Computed values

Crystal	Space group	System	Functional	N(E) within ~0.4 eV of E$_F$ [states/eV per atom]
tetragonal Zr$_2$Si	I4/mcm	Rh-on-Zr substitution (Rh$_{Zr}$), 1 out of 16	HSE12	0.392